Calculated properties

compound; space group; case; functional; remark; result; lab value
Ru2Pt; R32, #155; Pd_{Ru} defect (next to 6 Pt and 6 Ru), 1 in 16; r²SCAN; -; density of states within about 0.4 eV of the Fermi level 1.154 states/eV per atom; -
Hf2ZrS2Se4; Cm, #8; free-standing 2D crystal, 2 layers; rev-vdW-DF2; -; theoretical smallest direct gap 0.588 eV; -
fluorite-type CoSi2; Fm-3m; neutral Co-on-Si antisite, 24-atom cell; PBEsol; -; "mean outward shift of the defect site's first shell of neighbours -0.016 Å; largest shift of a host atom 0.016 Å"; -
TiMo(010) slab; Cmmm, #65; 4.7 Å film; r²SCAN+SOC; -; surface energy 2.4 J/m2; -
Sr6MgCdIr2O12; R32; -; r²SCAN; doubtful: it includes the strain energy of another functional's geometry; energy of mixing from Sr3CdIrO6 and Sr3MgIrO6 in the R-3c structure 2.871 meV/atom; -
BaSrTi2O6; Pm, #6; Fe_{Ti} defect, 1 in 8; optB88-vdW+U; -; "net spin moment of the cell 2 μB; largest spin moment on one atom 1.988 μB"; -
CsHF2; -; (100)-oriented film, about 9 Å thick (on the ordered crystal's own axes), with Cl for the outermost F; PBEsol; -; ionization potential 6.9 eV; -
AuSn2; Fm-3m, #225; -; LDA; -; "density of states within about 0.2 eV of the Fermi level 0.532 states/eV per atom; mean Fermi velocity 9.626 10⁵ m/s"; -
InGa3P2As2; Fmm2, #42; -; GFN1-xTB (tight binding); -; volume 24 Å³/atom; -
CdI2-type MgI2; P-3m1; sheet, 4 layers; r²SCAN+D3(BJ); -; cleavage energy 0.2 J/m2; -
InS; P-6m2, #187; -; PBE+D3(BJ); -; formation energy -0.6 eV/atom; InS (Pnnm): formation enthalpy -138.1 kJ/mol (298.15 K)
ordered MgS0.5Se0.5(110) slab; P4/mmm, #123; 13.3 Å film; LDA; -; electron affinity 3.4 eV; -
chalcopyrite ZnGeAs2; -; -; optB88-vdW; -; theoretical gap between filled and empty levels 0.066 eV; -
Cu2Al3; P-3m1; (10-10) surface, 14.4 Å film; LDA; -; work function 4.8 eV; -
InGa2P3(10-10) slab; P63mc, #186; 6.8 Å film; PBEsol; -; ionization potential 5.1 eV; -
ScInO3; R3c; -; LAK; -; hole mass (harmonic mean over directions) 2.041 m_e; -